When C12H11N3OS (space group P-1) is calculated with r2SCAN+rVV10, the elastic modulus c45 is -0.6 GPa, the elastic modulus c46 is -2.2 GPa and the elastic modulus c56 is -2.0 GPa.
We ran DFT-r2SCAN on CaPdZn2 (space group Cmcm) and found that its elastic modulus c11 is 114 GPa, its elastic modulus c12 is 47.4 GPa, its elastic modulus c13 is 72.7 GPa, its elastic modulus c22 is 89.0 GPa, its elastic modulus c23 is 32.2 GPa and its elastic modulus c33 is 81.2 GPa.
When C7H7ClN2 (space group Cc) is calculated with r2SCAN+rVV10, the elastic modulus c11 is 35.0 GPa, the elastic modulus c12 is 14.1 GPa, the elastic modulus c13 is 13.5 GPa, the elastic modulus c22 is 27.2 GPa, the elastic modulus c23 is 12.2 GPa and the elastic modulus c33 is 20.4 GPa.
When Na2ZnSiO4 (space group Pc) is calculated with DFT-r2SCAN, the elastic modulus c46 is 0.7 GPa.